According to PET-OMat-S (machine-learned potential), IrPtTe6 in R-3 has an average volume per atom of 26.0 A^3/atom.